Calculated properties

PBE0-D3(BJ)//ωB97X-D3(BJ) predicts that the electron-impact fragmentation of PtCl(CO) gas into the anion PtCl⁻ and the cation CO⁺ (remark: not checked against measurements) has a thermodynamic energy threshold E$_{thr}$ at 0 K of 14.65 eV. r²SCAN-D4//ωB97X-D3(BJ) gives the gas-phase dissociative electron attachment e⁻ + SiMe2Br → SiMe2 + Br⁻ (remark: not checked against measurements) a thermodynamic energy threshold E$_{thr}$ at 0 K of 0.13 eV. B2GP-PLYP-D3(BJ)//ωB97X-D3(BJ) gives the gas-phase dissociative electron attachment e⁻ + GeHFCl2 → GeHCl2 + F⁻ (remark: not checked against measurements) a thermodynamic energy threshold E$_{thr}$ at 0 K of 1.92 eV. PBE0-D3(BJ)//ωB97X-D3(BJ) predicts that the electron-impact fragmentation of VO(OH)$_2$ gas into the positive ion VO(OH)⁺ and the negative ion OH⁻ (remark: not checked against measurements) has a thermodynamic energy threshold E$_{thr}$ at 0 K of 11.13 eV. ωB97M-V//ωB97X-D3(BJ) predicts that the electron-induced heterolytic cleavage ReBr$_3$ → ReBr$_2$⁺ + Br⁻ in the gas phase (remark: not checked against measurements) has a thermodynamic energy threshold E$_{thr}$ at 0 K of 8.16 eV. PBE0-D3(BJ)//ωB97X-D3(BJ) predicts that the gas-phase dissociative ionization e⁻ + SiF(NH2) → SiF + NH2⁺ + 2 e⁻ (remark: not checked against measurements) has a thermodynamic energy threshold E$_{thr}$ at 0 K of 15.60 eV. PBE0-D3(BJ)//ωB97X-D3(BJ) gives the gas-phase dissociative ionization e⁻ + Pt(MeCp)Me3 → Pt(MeCp)Me2⁺ + CH3 + 2 e⁻ (remark: not checked against measurements) a thermodynamic energy threshold E$_{thr}$ at 0 K of 8.81 eV. ωB97M-V//ωB97X-D3(BJ) gives the gas-phase dissociative electron attachment e⁻ + SnCl2(OtBu) → SnCl2⁻ + OtBu (remark: not checked against measurements) a thermodynamic energy threshold E$_{thr}$ at 0 K of -0.19 eV. r²SCAN-D4//ωB97X-D3(BJ) predicts that the gas-phase ion-pair formation e⁻ + BH2(CF3) → BH(CF3)⁺ + H⁻ + e⁻ (remark: not checked against measurements) has a thermodynamic energy threshold E$_{thr}$ at 0 K of 12.70 eV. CCSD(T)//ωB97X-D3(BJ) predicts that the gas-phase dissociative ionization e⁻ + AlMe(NEt2) → Al(NEt2) + CH3⁺ + 2 e⁻ (remark: not checked against measurements) has a thermodynamic energy threshold E$_{thr}$ at 0 K of 11.47 eV. PBE0-D3(BJ)//ωB97X-D3(BJ) gives the gas-phase dissociative electron attachment e⁻ + MoCp2H → MoCp2⁻ + H (remark: not checked against measurements) a thermodynamic energy threshold E$_{thr}$ at 0 K of 2.09 eV. r²SCAN-D4//ωB97X-D3(BJ) gives the gas-phase dissociative ionization e⁻ + SiCl3(OtBu) → SiCl2(OtBu) + Cl⁺ + 2 e⁻ (remark: not checked against measurements) a thermodynamic energy threshold E$_{thr}$ at 0 K of 17.69 eV. PBE0-D3(BJ)//ωB97X-D3(BJ) gives the dissociative attachment process e + SiI$_4$ → I + SiI$_3$⁻ in the gas phase (remark: not checked against measurements) a thermodynamic energy threshold E$_{thr}$ at 0 K of -0.35 eV. B2GP-PLYP-D3(BJ)//ωB97X-D3(BJ) predicts that the gas-phase dissociative ionization e⁻ + Ir(hfac)(CO)2 → Ir(hfac)(CO) + CO⁺ + 2 e⁻ (hfac: hexafluoroacetylacetonato) (remark: not checked against measurements) has a thermodynamic energy threshold E$_{thr}$ at 0 K of 17.21 eV. PBE0-D3(BJ)//ωB97X-D3(BJ) predicts that the electron-induced heterolytic cleavage SbHBr$_2$ → SbBr$_2$⁺ + H⁻ in the gas phase (remark: not checked against measurements) has a thermodynamic energy threshold E$_{thr}$ at 0 K of 9.98 eV. CCSD(T)//ωB97X-D3(BJ) gives the gas-phase electron-impact dissociative ionization FeBr(CO) + e⁻ → CO⁺ + FeBr + 2e⁻ (remark: not checked against measurements; a ground state's spin is unsure) a thermodynamic energy threshold E$_{thr}$ at 0 K of 15.62 eV.